First-principles data

orthorhombic HgMgTe2 (space group Pmn21, orthorhombic) by r²SCAN+rVV10 and r²SCAN => largest longitudinal e 0.16 C/m², largest longitudinal d 4.6 pC/N, largest shear d 8.4 pC/N, size of hydrostatic d 0.2 pC/N, largest longitudinal g 42.2 mV m/N, largest thickness coupling k2 0.4 %
orthorhombic FeY3O6 (space group Cmc21, orthorhombic) by r²SCAN+U and HSE06 => largest longitudinal e 0.25 C/m², largest longitudinal d 2.0 pC/N, largest shear d 4.7 pC/N, size of hydrostatic d 0.1 pC/N, largest longitudinal g 16.0 mV m/N, largest thickness coupling k2 0.2 %
orthorhombic MgSrBaAs2 (space group Cmc21, orthorhombic) by r²SCAN+rVV10 and r²SCAN => largest longitudinal e 0.61 C/m², largest longitudinal d 19.7 pC/N, largest shear d 28.2 pC/N, size of hydrostatic d 5.6 pC/N, largest longitudinal g 133 mV m/N, largest thickness coupling k2 5.2 %
tetragonal C9H20Br5N (space group I-4, tetragonal) by r²SCAN+rVV10 and r²SCAN => largest longitudinal e 0.05 C/m², size of hydrostatic d 0.0 pC/N, largest thickness coupling k2 0.3 %, largest clamped film e31f 0.07 C/m², largest harvesting figure 0.11 GPa
trigonal C6H15BrN3NaO3 (space group P31c, trigonal) by r²SCAN+rVV10 and r²SCAN => largest longitudinal e 0.02 C/m², largest longitudinal d 1.3 pC/N, largest shear d 3.3 pC/N, size of hydrostatic d 0.2 pC/N, largest longitudinal g 36.0 mV m/N, largest thickness coupling k2 0.0 %
tetragonal Ni2TiMgSb2 (space group I-42d, tetragonal) by DFT (r2SCAN) => largest longitudinal e 0.18 C/m², largest longitudinal d 1.2 pC/N, largest shear d 2.2 pC/N, size of hydrostatic d 0.0 pC/N, largest longitudinal g 5.4 mV m/N, largest thickness coupling k2 0.1 %
tetragonal HgAg2SiS4 (space group I-42m, tetragonal) by DFT (r2SCAN) => largest longitudinal e 0.37 C/m², largest longitudinal d 9.4 pC/N, largest shear d 22.1 pC/N, size of hydrostatic d 0.0 pC/N, largest longitudinal g 77.5 mV m/N, largest thickness coupling k2 1.2 %
monoclinic In2Cu2TeS3 (space group C2, monoclinic) by DFT (r2SCAN) => largest longitudinal e 0.22 C/m², largest longitudinal d 2.9 pC/N, largest shear d 5.9 pC/N, size of hydrostatic d 0.6 pC/N, largest longitudinal g 24.9 mV m/N, largest thickness coupling k2 0.4 %
hexagonal PdBaO3 (space group P63mc, hexagonal) by DFT (r2SCAN) => largest longitudinal e 1.98 C/m², largest longitudinal d 15.2 pC/N, largest shear d 29.3 pC/N, size of hydrostatic d 18.0 pC/N, largest longitudinal g 100 mV m/N, largest thickness coupling k2 9.9 %
monoclinic MnZn2Te3 (space group Cc, monoclinic) by r²SCAN+rVV10 and PBEsol+U => largest longitudinal e 0.04 C/m², largest longitudinal d 0.8 pC/N, largest shear d 1.8 pC/N, size of hydrostatic d 0.1 pC/N, largest longitudinal g 8.9 mV m/N, largest thickness coupling k2 0.0 %
cubic AlIrFeHf (space group F-43m, cubic) by DFT (r2SCAN) => largest longitudinal e 0.44 C/m², largest longitudinal d 1.7 pC/N, largest shear d 2.9 pC/N, size of hydrostatic d 0.0 pC/N, largest longitudinal g 4.5 mV m/N, largest thickness coupling k2 0.1 %
Cu4TiS4 (space group I-42m) by DFT (r2SCAN) => largest longitudinal e 0.16 C/m², largest longitudinal d 1.9 pC/N, largest shear d 4.2 pC/N, size of hydrostatic d 0.0 pC/N, largest longitudinal g 20.7 mV m/N, largest thickness coupling k2 0.2 %